{"formula": "BaSrCrRuO6", "sg": "F-43m", "xc": "DFT-r2SCAN", "maximum magnetic moment on an individual atom [μ_B]": 2.19, "volume magnetization μ_0M [T]": 0.00, "energy change from FM to the most stable non-FM ordering [meV per magnetic atom]": -300}
{"formula": "TaFeSi", "sg": "Pnma", "xc": "DFT-r2SCAN", "maximum magnetic moment on an individual atom [μ_B]": 2.17, "volume magnetization μ_0M [T]": 0.00, "absolute value of the spin polarization at E_F [%]": 0.00, "energy change from FM to the most stable non-FM ordering [meV per magnetic atom]": -81}